At the HSEsol level, Cs2AgBi (P63/mmc, no. 194) shows a density of 5.78 g/cm3 and a decomposition energy ΔEd (compound minus competing phases) of 101 meV atom⁻¹.
According to r2SCAN+U, Mn2V5O8 (C2, no. 5) has a density of 5.03 g/cm3 and a decomposition energy ΔEd (compound minus competing phases) of 94 meV atom⁻¹.
According to r2SCAN+rVV10, Bi2HgO2Br2 (I4/mmm) has a density of 8.32 g/cm3 and a cohesion energy of 3.13 eV/atom.
According to r²SCAN, NaFe2CuAs2 (P4/nmm, no. 129) has a density of 6.00 g/cm3, a cohesion energy of 3.53 eV/atom and a D(EF) of 0.36 per eV per atom.
According to r²SCAN, Zr5Al3C (P63/mcm, no. 193) has a density of 5.41 g/cm3, a decomposition energy ΔEd (compound minus competing phases) of 58 meV atom⁻¹, a cohesion energy of 5.77 eV/atom and a D(EF) of 0.69 per eV per atom.
At the r²SCAN level, K6BeSi8 (Pa-3, no. 205) shows a density of 1.61 g/cm3, a decomposition energy ΔEd (compound minus competing phases) of 58 meV atom⁻¹ and a cohesion energy of 3.14 eV/atom.
According to r2SCAN+rVV10, Fe2O(OH)2Cl2 (C2/m, no. 12) has a density of 3.29 g/cm3 and a cohesion energy of 4.12 eV/atom.
At the GGA-PBE level, Li2Ni5Ga (I4/mmm, no. 139) shows a density of 6.97 g/cm3, a decomposition energy ΔEd (compound minus competing phases) of 48 meV atom⁻¹, a cohesion energy of 3.84 eV/atom and a D(EF) of 0.90 per eV per atom.
At the r²SCAN level, SbBO3 (P21/c, no. 14) shows a density of 4.33 g/cm3, a decomposition energy ΔEd (compound minus competing phases) of 45 meV atom⁻¹ and a cohesion energy of 5.40 eV/atom.
At the r²SCAN level, YZr2Nb2Fe8 (P6/mmm, no. 191) shows a density of 7.48 g/cm3, a cohesion energy of 5.08 eV/atom and a D(EF) of 0.72 per eV per atom.
According to r2SCAN+U, titanous fluoride (TiF3) (Pm, no. 6) has a density of 3.95 g/cm3 and a decomposition energy ΔEd (compound minus competing phases) of 190 meV atom⁻¹. Experimentally, TiF3 (hexagonal, R-3c) has a density of 2.98 g/cm³ (298 K).
At the r²SCAN level, CsAgO2 (Cmcm, no. 63) shows a density of 4.68 g/cm3, a decomposition energy ΔEd (compound minus competing phases) of -38 meV atom⁻¹ and a cohesion energy of 3.07 eV/atom.